At the r2SCAN and r2SCAN+rVV10 level, Ba3BiP [Pnma] shows an optical dielectric constant of 7.93, a phonon contribution to the static permittivity of 10.5, a n of 2.82, a birefringence of 0.109, an electronic zero-frequency reflectivity R(0) of 0.226 and an electronic polarizability α_e of 36.0 Å³ per formula unit.